First-principles data

With r2SCAN+rVV10 on rescaled rev-vdW-DF2 geometries, we obtain for O in place of one Si atom in the top plane of the Co/Si-terminated CoSi2(110) surface (O relaxes off the site) (remark: the same calculation in rev-vdW-DF2 missed its lab check on pure metals; metastable, as the impurity lies lower away from the site) a substitution energy of O for Si (O referenced to gas-phase H₂O minus H₂, Si to solid Si) of 1.37 eV and a segregation energy ΔE_seg referenced to a like site 3.8 Å beneath the surface (negative values favour this site) of -1.75 eV.